Computed values

Si, Ge_Si–Siᵢ complex, charge -1, spin 1/2, about Cs symmetry, nucleus: Si with 4 Si at 2.35 to 2.36 Å, 4.33 Å from the atom with the most spin, mean of 2 alike
functional: PBEsol on HSE06 geometries
remark: probably depends on the cell's size; sensitive to the k-mesh; the isotropic part lacks core polarization
Fermi-contact hyperfine coupling a for silicon-29: -74.3 MHz
anisotropic ²⁹Si hyperfine constant b (A∥ = a + 2b): -1.43 MHz